Q: What does PBE give for ZnMnTe₂ [P312, #149] (remark: not the ground state)?
A: The net magnetic moment is 1.11 μB/atom.

Q: What does PBE give for a (0001) film of cobalt metal (≈14-Å-thick layer)?
A: The net magnetic moment is 1.67 μB/atom.

Task: estimate the PBE result for Mn2CoPtNi12 [I4/mmm].
Answer: net magnetic moment 1.01 μB/atom

Task: estimate the r²SCAN result for TiWCN [P3m1, #156].
Answer: net magnetic moment 0.24 μB/atom

Q: What does PBEsol give for a sheet of CuC₂N₂S₂ [P1̄, #2] (2 ML) (remark: not the ground state; doubtful: the run may have ended in a false, metastable or unconverged electronic or spin state)?
A: The net magnetic moment is 0.01 μB/atom.

Q: What does PBE give for a sheet of CrNbSe4 [Pmn21] (1 layer)?
A: The net magnetic moment is 0.43 μB/atom.

Task: estimate the PBEsol result for the (100) surface of CoNiCu [Imm2] (4.9 Å film).
Answer: net magnetic moment 0.80 μB/atom

Task: estimate the PBEsol result for MnFeNi (1 1 0) [I4mm, #107] (slab thickness = 5.2 Å).
Answer: net magnetic moment 2.31 μB/atom

Q: What does r2SCAN+rVV10 give for Mn6ZnGaN2 [Fm-3m]?
A: The net magnetic moment is 1.67 μB/atom.

Task: estimate the PBE result for L21 TiCo₂Mn (1 1 0) (slab thickness = 8.3 Å) (remark: doubtful).
Answer: net magnetic moment 1.11 μB/atom

Task: estimate the AM05 result for CoGe2 [P-3m1].
Answer: net magnetic moment 0.00 μB/atom

Task: estimate the PBEsol+U result for corundum divanadium trioxide (remark: doubtful: the result may owe much to the strain of another method's geometry).
Answer: net magnetic moment 0.80 μB/atom

Task: estimate the PBE result for the (010) surface of Ti2CrN3 [Immm] (6.3 Å film).
Answer: net magnetic moment 0.38 μB/atom

Q: What does PBEsol give for vanadium difluoride (0 0 1) [P4₂/mnm, #136] (slab thickness = 8.1 Å)?
A: The net magnetic moment is 1.00 μB/atom.

Q: What does PBE+U give for vanadium(IV) oxide (0 1 0) [Pnma, #62] (slab thickness = 5.7 Å)?
A: The net magnetic moment is 0.33 μB/atom.

Q: What does vdW-DF give for RuCoNi (0 1 0) [P2₁/m, #11] (slab thickness = 5.1 Å)?
A: The net magnetic moment is 0.68 μB/atom.

Task: estimate the PBE result for Mn₂FeGe [Ama2, #40].
Answer: net magnetic moment 1.23 μB/atom

Task: estimate the r²SCAN result for ZnVF₅ [C2/c, #15].
Answer: net magnetic moment 0.29 μB/atom

Q: What does PBEsol give for layered perovskite Sr₂VO₄ (0 0 1) (slab thickness = 18.8 Å)?
A: The net magnetic moment is 0.11 μB/atom.

Task: estimate the PBEsol result for TaCo₂Cu [P3m1, #156].
Answer: net magnetic moment 0.75 μB/atom

Task: estimate the AM05 result for a (10-10) film of PdCrSb₂ (≈7-Å-thick layer).
Answer: net magnetic moment 0.78 μB/atom

Q: What does rev-vdW-DF2 give for FeB-type manganese monoboride (0 0 1) [Pnma, #62] (slab thickness = 6.1 Å)?
A: The net magnetic moment is 0.75 μB/atom.

Task: estimate the rev-vdW-DF2 result for a sheet of ordered NiCl₁.₅Br₀.₅ [C2/m, #12] (thickness 1 layer).
Answer: net magnetic moment 0.67 μB/atom

Q: What does PBEsol give for a (110) film of CuZnO₂ (thickness ≈ 8 Å, indexed as {110} in the underlying tetragonal cell, Mg substituted for the outermost Cu)?
A: The net magnetic moment is 0.12 μB/atom.

Q: What does rev-vdW-DF2 give for a sheet of vanadium(IV) selenide [P3̄m1, #164] (thickness 1 layer) (remark: not the ground state)?
A: The net magnetic moment is 0.13 μB/atom.

Q: What does PBE give for the (110) surface of FeAl [Pm-3m] (8.1 Å film)?
A: The net magnetic moment is 0.71 μB/atom.

Task: estimate the WC result for chromium monoboride (0 0 1) [Cmcm, #63] (slab thickness = 8.7 Å).
Answer: net magnetic moment 0.19 μB/atom

Q: What does LDA give for KCoMnAs2 [I-4m2]?
A: The net magnetic moment is 0.29 μB/atom.

Task: estimate the PBEsol result for a (10-10) film of manganese monoantimonide (thickness ≈ 10 Å, As substituted for the outermost Sb).
Answer: net magnetic moment 1.53 μB/atom

Q: What does HSE06 give for the (010) surface of CrF2 [P21/c] (6.9 Å film)?
A: The net magnetic moment is 1.33 μB/atom.

Q: What does PBEsol give for Ce₂BiO₂ (1 0 1) [I4/mmm, #139] (slab thickness = 7.6 Å)?
A: The net magnetic moment is 0.24 μB/atom.

Q: What does PBEsol give for orthorhombic iron ditelluride (0 1 0) (slab thickness = 6.2 Å)?
A: The net magnetic moment is 0.59 μB/atom.